Calculated properties

HSE run on MAX-phase Ti2GaN, Sn_Ti, sublattice concentration 1/16 finished: density of states within about 0.4 eV of the Fermi level = 0.318 states/eV per atom
SevenNet-0 (machine-learned potential) run on MgLa2Cu2 in P4/mbm, (101) surface, 7.0 Å film finished: surface energy = 0.76 J/m²
r²SCAN+rVV10 run on wurtzite cadmium telluride in P63mc, (10-10) facet, 15.8 Å thick film (remark: doubtful: it includes the strain energy of another functional's geometry) finished: surface energy = 0.33 J/m²
r²SCAN+rVV10 run on Sb4O5Cl2 in P21/c, Br_Cl, sublattice concentration 1/8 (remark: doubtful: it includes the strain energy of another functional's geometry) finished: substitution energy = 0.31 eV
HSE12s run on Bi2Sb2S3Se3, Sn_Sb (6-fold site) in a sheet, sublattice concentration 1/12 (remark: doubtful) finished: ionization energy = 5.49 eV
rigid-ion Morse (force field) run on Ba2MgO3 in C2/c, (001) facet, 6.2 Å thick film finished: surface energy = 0.92 J/m²
r²SCAN-L run on AgTlS in Pnma, neutral Cu_i, 24 atoms per supercell, pure elements as reference (remark: doubtful: it includes the strain energy of another functional's geometry) finished: formation energy = 1.15 eV
PET-OMat-S (machine-learned potential) run on ZrSnSe4 in I-4, Nb_Sn, sublattice concentration 1/5 finished: substitution energy = -0.60 eV
PBEsol+D3(BJ) run on ZnP2 in Pna21, (100) surface, 18.4 Å film finished: electron affinity = 3.71 eV
MS1 run on La2AuP2O in C2/m, (110) surface, 8.0 Å film finished: electron affinity = 2.45 eV
GGA-PBEsol run on TiO2(B) in C2/m, Er substituting for Ti (6-fold site), 1 in 12 finished: lattice constant a = 12.30 Å, lattice constant b = 3.761 Å, lattice constant c = 6.590 Å, mean distance from the doped site to its 6 nearest neighbours = 2.123 Å, change in volume per atom = 2.789 %
BEEF-vdW run on TaIrRhCo in P-1 finished: density of states within about 0.4 eV of the Fermi level = 0.753 states/eV per atom
GGA-PBEsol run on ZrW2Cr2MoN6 in P312 finished: density of states within about 0.4 eV of the Fermi level = 0.560 states/eV per atom
r²SCAN+SOC run on AlB2-type MgB2 in P6/mmm finished: density of states within about 0.4 eV of the Fermi level = 0.206 states/eV per atom
MACE-MPA-0 (machine-learned potential) run on Y4Ag4Se3STe4 in Cm finished: formation energy = -1.11 eV per atom
r²SCAN run on cubic Rb2TiF6 in Fm-3m, neutral Ti interstitial, 36-atom cell, from the pure elements (remark: doubtful: the run may have ended in a false, metastable or unconverged electronic or spin state) finished: formation energy = 0.37 eV
r²SCAN run on indium in P63/m, Pb_In (8-fold site), sublattice concentration 1/24 (remark: doubtful: the cells may differ in a second way, such as a distortion that only some of them made, so their differences needn't come from the stated change) finished: substitution energy = -0.12 eV
HLE16 run on bismuth telluride, freestanding sheet finished: computed widest gap near the Fermi level = 1.466 eV, computed gap between filled and empty levels = 1.466 eV
r²SCAN run on Hf3Cu6Ga5 in C2/m, neutral V_Ga (8-fold site), periodic cell with 28 atoms finished: mean outward shift of the defect site's first shell of neighbours = -0.181 Å, largest shift of a host atom = 0.322 Å
r²SCAN+SOC run on VCo3 in Pm-3m, Pt substituting for V, 1 in 8 finished: density of states within about 0.4 eV of the Fermi level = 1.030 states/eV per atom
GGA-PBEsol run on Sr3Cu4Al2 in C2/m finished: formation energy = -0.17 eV per atom
r²SCAN run on La3Co3Sb in P63/m finished: magnetic moment = 0.42 μB per atom
r²SCAN run on fergusonite gadolinium niobate, (010) facet, 5.5 Å thick film finished: magnetic moment = 1.17 μB per atom
MS-PBEl run on magnesium sulfate in I-4, (100) facet, 10.4 Å thick film finished: electron affinity = 2.64 eV